First-principles data

bulk ZnO (P63mc) in which gallium occupies 6.25% of the zinc positions (impurity density 2.6×10²¹ cm⁻³), periodic array of neutral dopants, at the undoped r2SCAN lattice, no spin-orbit coupling by r2SCAN (remark: not checked against measurements) -> number of free electrons donated by each dopant atom 1
R3m-phase InGaZnO4 doped on the Zn site at Y/(Y + Zn) = 25 at.% (3.1×10²¹ Y atoms/cm³), crystal with Ga and Zn in separate layers, periodic array of neutral dopants, at the undoped r2SCAN lattice, no spin-orbit coupling by LAK on r2SCAN geometries (remark: not checked against measurements) -> number of free electrons donated by each dopant atom 1
Sb-substituted Si3Ge (P-4m2, 3.12% of Ge atoms replaced, dopant density 3.8×10²⁰ cm⁻³), ordered alloy, periodic array of neutral dopants, at the undoped r2SCAN lattice, no spin-orbit coupling by LAK on r2SCAN geometries (remark: not checked against measurements) -> number of free electrons donated by each dopant atom 1
Cl-substituted In2O3 (Ia-3, 2.08% of O atoms replaced, dopant density 9.5×10²⁰ cm⁻³), periodic array of neutral dopants, at the undoped r2SCAN lattice, no spin-orbit coupling by HSE06 on r2SCAN geometries (remark: not checked against measurements) -> number of free electrons donated by each dopant atom 1, theoretical E_C − E_V of the undoped host 2.587 eV
bulk ZnO (P63mc) in which niobium occupies 6.25% of the zinc positions (impurity density 2.6×10²¹ cm⁻³), periodic array of neutral dopants, at the undoped r2SCAN lattice, no spin-orbit coupling by r2SCAN (remark: not checked against measurements; one dopant per cell can't show mixed charge states) -> number of free electrons donated by each dopant atom 1
ZnO (P63mc) with Zr on 1.39% of the Zn sites (5.9×10²⁰ cm⁻³), periodic array of neutral dopants, at the undoped r2SCAN lattice, no spin-orbit coupling by LAK on r2SCAN geometries (remark: not checked against measurements) -> number of free electrons donated by each dopant atom 2
SnO2 (P42/mnm) heavily doped with Nb to 1.7×10²¹ cm⁻³ (6.25% substitution of Sn), periodic array of neutral dopants, at the undoped r2SCAN lattice, no spin-orbit coupling by LAK on r2SCAN geometries (remark: not checked against measurements; one dopant per cell can't show mixed charge states; dopant states pin the Fermi level, so the carrier count is an estimate) -> number of free electrons donated by each dopant atom 0.07
bulk ZnO (P63mc) in which indium occupies 6.25% of the zinc positions (impurity density 2.6×10²¹ cm⁻³), periodic array of neutral dopants, at the undoped r2SCAN lattice, no spin-orbit coupling by HSE06 on r2SCAN geometries (remark: not checked against measurements) -> number of free electrons donated by each dopant atom 1, theoretical E_C − E_V of the undoped host 2.514 eV